formula	symmetry	functional	length of the adsorbed CO's bond [Å]
NaBe₆Br₁₃ (101̄0) surface	R3̄, no. 148	r²SCAN+rVV10	1.122